## amorphous ternary oxide containing indium and gallium in a mole ratio of 3 to 1, Ga atom (neighbours O at 1.80, 1.84 and 1.85 Å; H at 1.62 Å; nearest metal Ga at 3.15 Å; 1.62 Å from the defect) at an O vacancy holding two H (charge 0; as two H on metals; the missing O was bonded to 2 In and 2 Ga; nearest metals Ga at 2.1 Å, In at 2.1 Å, Ga at 2.2 Å, In at 2.5 Å and Ga at 3.3 Å)
LAK on r2SCAN geometries results
remark: such values missed their lab check; a learned potential made the glass
quadrupole coupling C_Q of ⁷¹Ga: -13.8 MHz
field-gradient asymmetry η: 0.31